Computed values

According to RPA@r²SCAN, orthorhombic BNi (space group Pnma) has an energy relative to the Cmcm structure of 7.43 meV/atom. According to r2SCAN meta-GGA, cubic SiZr (space group F-43m) has an energy relative to the Cmcm structure of 1323 meV/atom.